Simulation summary

reaction RuOF4(g) + 1/3 (CH3)3CNH2(g) → Ru(s) + 2/3 CF2O(g) + 1/3 HCN(g) + 1/3 CO(g) + 1/3 H2(g) + 8/3 HF(g); optB88-vdW//rev-vdW-DF2 (remark: this method missed its lab check, putting depositions too far uphill); electronic reaction energy ΔE_r: -1.54 eV; reaction Gibbs energy at 200 °C with all gaseous species at partial pressures of 1 bar: -3.74 eV; reaction Gibbs energy at 300 °C with all gaseous species at partial pressures of 1 bar: -4.15 eV; reaction Gibbs energy at 400 °C with all gaseous species at partial pressures of 1 bar: -4.57 eV